Simulation summary

| Compound | Symmetry | Case | Method | Remark | Highest optical phonon frequency at Γ [cm^-1] |
|---|---|---|---|---|---|
| Cd4Zn2Se5Te | P3m1 | at 0.5 GPa | r2SCAN | without LO-TO splitting | 225 |